{"compound": "4H-CSi", "system": "Ru_{i}, spin magnetic moments of 0 and 1 μB in charge states 0 and -1, respectively", "method": "HISS", "remark": "one charge is never the lowest (negative U); such barriers missed their lab check, and real ones can be far lower", "classical activation energy for electron capture at charge 0, from the CC diagram [eV]": 0.05, "Marcus electron-capture barrier, q = 0 [eV]": 0.04, "Marcus hole-capture barrier, q = -1 [eV]": 1.11}
{"compound": "wurtzite AlN", "space_group": "P6_3mc", "system": "Co_{Al}, spin magnetic moments of 5 and 4 μB in charge states +1 and 0, respectively", "method": "DD-r2SCAN", "remark": "such barriers missed their lab check, and real ones can be far lower", "classical activation energy for hole capture at charge 0, from the CC diagram [eV]": 0.09, "Marcus hole-capture barrier, q = 0 [eV]": 0.08}
{"compound": "quartz (O2Si)", "space_group": "P3_221", "system": "Zr_{Si}–V_{O} complex, spin magnetic moments of 0 and 1 μB in charge states 0 and -1, respectively", "method": "HISS", "remark": "from an extrapolated curve; such barriers missed their lab check, and real ones can be far lower", "classical activation energy for electron capture at charge 0, from the CC diagram [eV]": 0.04}
{"compound": "β-Ga2O3", "space_group": "C2/m", "system": "Rh on Ga's site, on the Ga site with 6 O neighbours at a mean 2.00 Å, net spin 1 μB at charge +1 and 0 μB at charge 0", "method": "DD-r2SCAN", "remark": "the host also self-traps holes; such barriers missed their lab check, and real ones can be far lower", "classical activation energy for hole capture at charge 0, from the CC diagram [eV]": 0.58, "Marcus hole-capture barrier, q = 0 [eV]": 0.51}
{"compound": "rutile O2Sn", "system": "Hg_{Sn}, spin magnetic moments of 1 and 2 μB in charge states +1 and 0, respectively", "method": "HSE06 hybrid DFT", "remark": "such barriers missed their lab check, and real ones can be far lower", "classical activation energy for electron capture at charge +1, from the CC diagram [eV]": 0.39, "Marcus electron-capture barrier, q = +1 [eV]": 0.59, "classical activation energy for hole capture at charge 0, from the CC diagram [eV]": 0.02, "Marcus hole-capture barrier, q = 0 [eV]": 0.03}
{"compound": "rutile (O2Ti)", "system": "Ir_{Ti}, spin magnetic moments of 0 and 1 μB in charge states -1 and -2, respectively", "method": "DD-r2SCAN", "remark": "depends on the cell's size; the host also self-traps holes; such barriers missed their lab check, and real ones can be far lower", "classical activation energy for hole capture at charge -2, from the CC diagram [eV]": 1.91}
{"compound": "monoclinic HfO2", "system": "V_{O}–H_{i} complex, 3-fold Hf-coordinated O site, mean distance 2.08 Å, total magnetic moment 0 μB for q = +3 and 1 μB for q = +2", "method": "HSE06 hybrid DFT", "remark": "one charge is never the lowest (negative U); the pair isn't bound at some charges; the host also self-traps holes; such barriers missed their lab check, and real ones can be far lower", "classical activation energy for hole capture at charge +2, from the CC diagram [eV]": 1.20, "Marcus hole-capture barrier, q = +2 [eV]": 1.02}
{"compound": "Ge-I", "system": "N_{Ge}–Sn_{Ge} complex, spin magnetic moments of 1 and 0 μB in charge states 0 and -1, respectively", "method": "r2SCAN meta-GGA", "remark": "one vibration describes it poorly; from an extrapolated curve; such barriers missed their lab check, and real ones can be far lower", "classical activation energy for hole capture at charge -1, from the CC diagram [eV]": 0.03}
{"compound": "sapphire (Al2O3)", "system": "Pt_{i}, spin magnetic moments of 1 and 0 μB in charge states +3 and +2, respectively", "method": "DD-r2SCAN", "remark": "the same atoms are lower as another defect; a lower electronic state was found; such barriers missed their lab check, and real ones can be far lower", "classical activation energy for hole capture at charge +2, from the CC diagram [eV]": 0.89, "Marcus hole-capture barrier, q = +2 [eV]": 0.64}
{"compound": "rhombohedral LaAlO3", "space_group": "R-3c", "system": "Cu on Al's site, net spin 2 μB at charge 0 and 1 μB at charge -1", "method": "HSE06 hybrid DFT", "remark": "from an extrapolated curve; such barriers missed their lab check, and real ones can be far lower", "classical activation energy for electron capture at charge 0, from the CC diagram [eV]": 1.35}
{"compound": "HfO4Si", "space_group": "I4_1/amd", "system": "Zn_{Hf}, spin magnetic moments of 0 and 1 μB in charge states 0 and -1, respectively, metastable in charge state -1", "method": "HSE06 hybrid DFT", "remark": "a lower electronic state was found; one charge is never the lowest (negative U); one vibration describes it poorly; such barriers missed their lab check, and real ones can be far lower", "classical activation energy for hole capture at charge -1, from the CC diagram [eV]": 0.45}
{"compound": "ordered Hf0.5Zr0.5O2", "space_group": "Pc", "system": "Si_{Hf}, spin magnetic moments of 0 and 1 μB in charge states 0 and -1, respectively, metastable in charge state -1", "method": "HSE06 hybrid DFT", "remark": "it has rearranged away from the named sites; from an extrapolated curve; such barriers missed their lab check, and real ones can be far lower", "classical activation energy for electron capture at charge 0, from the CC diagram [eV]": 0.10, "Marcus electron-capture barrier, q = 0 [eV]": 0.11}
{"compound": "diamond cubic Si", "space_group": "Fd-3m", "system": "Bi on Si's site next to Sb on Si's site, net spin 1 μB at charge +1 and 0 μB at charge 0", "method": "HSE06 hybrid DFT", "remark": "it has rearranged away from the named sites; the pair isn't bound at some charges; one vibration describes it poorly; from an extrapolated curve; such barriers missed their lab check, and real ones can be far lower", "classical activation energy for electron capture at charge +1, from the CC diagram [eV]": 0.00, "Marcus electron-capture barrier, q = +1 [eV]": 0.00, "Marcus hole-capture barrier, q = 0 [eV]": 0.18}
{"compound": "wurtzite OZn", "space_group": "P6_3mc", "system": "Ru_{Zn}, spin magnetic moments of 5 and 4 μB in charge states +1 and 0, respectively", "method": "r2SCAN meta-GGA", "remark": "one charge would lose its carrier to a band; the carrier changes its orbital on the way; from an extrapolated curve; such barriers missed their lab check, and real ones can be far lower", "classical activation energy for electron capture at charge +1, from the CC diagram [eV]": 0.34, "Marcus electron-capture barrier, q = +1 [eV]": 0.33, "Marcus hole-capture barrier, q = 0 [eV]": 0.13}
{"compound": "monoclinic O2Zr", "space_group": "P2_1/c", "system": "Ga_{Zr}, spin magnetic moments of 2 and 1 μB in charge states +1 and 0, respectively, metastable in charge state +1", "method": "HISS", "remark": "the same atoms are lower as another defect; the host also self-traps holes; from an extrapolated curve; such barriers missed their lab check, and real ones can be far lower", "classical activation energy for hole capture at charge 0, from the CC diagram [eV]": 0.03, "Marcus hole-capture barrier, q = 0 [eV]": 0.04}
{"compound": "wurtzite GaN", "space_group": "P6_3mc", "system": "V_{Ga}–H_{i} complex, spin magnetic moments of 2 and 1 μB in charge states 0 and -1, respectively", "method": "HSE06 hybrid DFT", "remark": "the spin is unsure; the carrier moves to other atoms on the way, and a lower barrier may exist; the carrier changes its orbital on the way; such barriers missed their lab check, and real ones can be far lower", "classical activation energy for hole capture at charge -1, from the CC diagram [eV]": 0.81, "Marcus hole-capture barrier, q = -1 [eV]": 0.28}
{"compound": "c-BN", "system": "Si_{B}, spin magnetic moments of 0 and 1 μB in charge states +1 and 0, respectively", "method": "DD-r2SCAN", "remark": "one charge is never the lowest (negative U); from an extrapolated curve; such barriers missed their lab check, and real ones can be far lower", "classical activation energy for electron capture at charge +1, from the CC diagram [eV]": 0.04, "Marcus electron-capture barrier, q = +1 [eV]": 0.07}
{"compound": "bixbyite In2O3", "space_group": "Ia-3", "system": "Rh on In's site, on the In site with 6 O neighbours at a mean 2.18 Å, net spin 2 μB at charge +2 and 1 μB at charge +1", "method": "r2SCAN meta-GGA", "remark": "the carrier changes its orbital on the way; from an extrapolated curve; such barriers missed their lab check, and real ones can be far lower", "classical activation energy for electron capture at charge +2, from the CC diagram [eV]": 0.33}
{"compound": "β-N4Si3", "system": "Mg_{Si}–H_{i} complex, spin magnetic moments of 1 and 0 μB in charge states -2 and -3, respectively", "method": "DD-r2SCAN", "remark": "one charge is never the lowest (negative U); it has rearranged away from the named sites; the pair isn't bound at some charges; one vibration describes it poorly; from an extrapolated curve; such barriers missed their lab check, and real ones can be far lower", "classical activation energy for hole capture at charge -3, from the CC diagram [eV]": 2.20}
{"compound": "C-type O3Y2", "system": "O_{i}, spin magnetic moments of 1 and 0 μB in charge states -1 and -2, respectively", "method": "HSE06 hybrid DFT", "remark": "one charge is never the lowest (negative U); the host also self-traps holes; from an extrapolated curve; such barriers missed their lab check, and real ones can be far lower", "classical activation energy for hole capture at charge -2, from the CC diagram [eV]": 0.06}
{"compound": "GaInO4Zn", "space_group": "P2/m", "system": "Al_{Zn}–O_{i} complex, ordered cations, spin moment of 0 μB in the +1 charge state and 1 μB in the 0 charge state, with the +1 state in a metastable geometry", "method": "r2SCAN meta-GGA", "remark": "a lower electronic state was found; one charge is never the lowest (negative U); one vibration describes it poorly; from an extrapolated curve; such barriers missed their lab check, and real ones can be far lower", "classical activation energy for electron capture at charge +1, from the CC diagram [eV]": 0.45}
{"compound": "MgO", "space_group": "Fm-3m", "system": "Co_{Mg}, spin magnetic moments of 3 and 2 μB in charge states 0 and -1, respectively", "method": "r2SCAN meta-GGA", "remark": "such barriers missed their lab check, and real ones can be far lower", "classical activation energy for electron capture at charge 0, from the CC diagram [eV]": 0.05, "Marcus electron-capture barrier, q = 0 [eV]": 0.04, "classical activation energy for hole capture at charge -1, from the CC diagram [eV]": 1.90, "Marcus hole-capture barrier, q = -1 [eV]": 1.82}
{"compound": "diamond (C)", "system": "B_{C}–V_{C} complex, spin magnetic moments of 0 and 1 μB in charge states +1 and 0, respectively", "method": "HSE06 hybrid DFT", "remark": "such barriers missed their lab check, and real ones can be far lower", "classical activation energy for hole capture at charge 0, from the CC diagram [eV]": 1.35, "Marcus hole-capture barrier, q = 0 [eV]": 1.21}
{"compound": "zinc-blende GaAs", "space_group": "F-43m", "system": "vacancy of Ga next to interstitial H, net spin 1 μB at charge -1 and 0 μB at charge -2", "method": "DD-r2SCAN", "remark": "such barriers missed their lab check, and real ones can be far lower", "classical activation energy for electron capture at charge -1, from the CC diagram [eV]": 0.72, "Marcus electron-capture barrier, q = -1 [eV]": 1.14, "Marcus hole-capture barrier, q = -2 [eV]": 0.27}